1. RuRhPt2Al4 (P4mm): AM05 (remark: doubtful: it includes the strain energy of another functional's geometry) enthalpy of formation -0.91 eV per atom
2. Y2Pd2Au (P4/mbm, No. 127): rMS-RPBEl (remark: doubtful: it includes the strain energy of another functional's geometry) enthalpy of formation -0.91 eV per atom
3. Ag4CdGe2S7 (Cc, No. 9): r²SCAN enthalpy of formation -0.40 eV per atom
4. UCuGe (P-6m2, No. 187): DFT-LDA enthalpy of formation 0.04 eV per atom
5. Al4Co4Ni4CuAg3 (Immm): HSE (remark: doubtful: it relaxed to a cell whose proportions differ from the given one's by over 8%) enthalpy of formation -0.16 eV per atom
6. AgAu3Al4O8 (Imm2): r²SCAN enthalpy of formation -2.17 eV per atom
7. USeTe (Pnma, No. 62): HSE (remark: doubtful: it includes the strain energy of another functional's geometry) enthalpy of formation -1.50 eV per atom
8. Mg2Ag3PdAl4 (P1, No. 1): AM05 (remark: doubtful: it includes the strain energy of another functional's geometry) enthalpy of formation -0.22 eV per atom
9. Mg3PtGa3Ge2 (P-62m): HSE enthalpy of formation -0.41 eV per atom
10. Ag4AlInGa2S8 (C2/m, No. 12): GGA-PBEsol enthalpy of formation -0.47 eV per atom
11. GeScGaTe4 (I-4, No. 82): HSE enthalpy of formation -0.48 eV per atom
12. Mn3FePt4Ni5 (Cm, No. 8): PET-OMat-S (machine-learned potential) (remark: not the ground state) enthalpy of formation -0.19 eV per atom
13. Y3ScAg2 (P4/mmm, No. 123): mBEEF (remark: doubtful: it includes the strain energy of another functional's geometry) enthalpy of formation -0.26 eV per atom
14. ScAlGe (P4/nmm, No. 129): GGA-PBEsol enthalpy of formation -0.57 eV per atom
15. Ta2Ti3NbW8Cr2 (Pm): r²SCAN enthalpy of formation 0.07 eV per atom
16. Zr3W3C5 (Cm, No. 8): optB88-vdW (remark: doubtful: it includes the strain energy of another functional's geometry) enthalpy of formation -0.57 eV per atom
17. Ti2VSn2S10 (C2/m, No. 12): rVV10 enthalpy of formation -0.92 eV per atom
18. HfCoAs (Pnma, No. 62): HSE (remark: doubtful: it includes the strain energy of another functional's geometry) enthalpy of formation -0.72 eV per atom
19. Ag2Cu7Al3 (Imm2, No. 44): r²SCAN enthalpy of formation -0.11 eV per atom
20. Ta3Mo3C4N2 (P2, No. 3): optB88-vdW (remark: doubtful: it includes the strain energy of another functional's geometry) enthalpy of formation -0.58 eV per atom
21. KCdSbCl6 (P312, No. 149): r2SCAN+SOC (remark: doubtful: it includes the strain energy of another functional's geometry) enthalpy of formation -1.41 eV per atom
22. LuPd3Au (Cm, No. 8): r²SCAN enthalpy of formation -0.70 eV per atom
23. Hf2Zr4Si3 (Amm2, No. 38): GGA-PBEsol enthalpy of formation -0.79 eV per atom
24. Pt7Zn2 (P-31m, No. 162): r²SCAN enthalpy of formation -0.31 eV per atom
25. Sc2Ti2Sn2N (I4/mmm): DFT-LDA (remark: doubtful: it includes the strain energy of another functional's geometry) enthalpy of formation -1.13 eV per atom
26. In3GaAl2N4P2 (C2, No. 5): HSE (remark: doubtful: it includes the strain energy of another functional's geometry) enthalpy of formation -0.29 eV per atom
27. Pb2CdI6 (P-31m, No. 162), 2D sheet, number of layers: 1: r2SCAN+D3(BJ) enthalpy of formation -0.91 eV per atom
28. ZrSnSe4 (Imm2, No. 44): vdW-DF-cx (remark: doubtful: it includes the strain energy of another functional's geometry) enthalpy of formation -0.85 eV per atom
29. TiV2Mo (Fm-3m, No. 225): HSE (remark: doubtful: it includes the strain energy of another functional's geometry) enthalpy of formation 0.03 eV per atom
30. Cs2KAu3C6 (C2/m, No. 12): HSE enthalpy of formation 0.15 eV per atom
31. ZrV2O7 (Pa-3): optB88-vdW (remark: doubtful: it includes the strain energy of another functional's geometry) enthalpy of formation -3.06 eV per atom
32. Sn5Ge7 (Cm, No. 8): PET-OMat-S (machine-learned potential) enthalpy of formation 0.04 eV per atom